* orthorhombic Rb2VPAs (Immm): DFT-LDA net spin moment 0.4 μB/atom
* cubic nickel oxide (F-43m): DFT (PBE) net spin moment 1.0 μB/atom
* orthorhombic FeMoAs2 (Pmn2_1): DFT (PBEsol) net spin moment 0.5 μB/atom
* EuIrIn (Pnma): PBE+U net spin moment 2.3 μB/atom